Calculated properties

Ba2CaAl2As4 (C2/m), Si on Al's site, in the growth that favours it most | r2SCAN+rVV10 with HSE06 band edges | formation energy with Fermi level in mid gap 0.76 eV